First-principles data

When tetragonal Fe2NiAuN (P4/mmm) is calculated with r²SCAN, the ⟨q_Bader⟩(Fe) is 0.93 e, the ⟨q_Bader⟩(Ni) is 0.43 e, the ⟨q_Bader⟩(Au) is -0.87 e and the ⟨q_Bader⟩(N) is -1.43 e.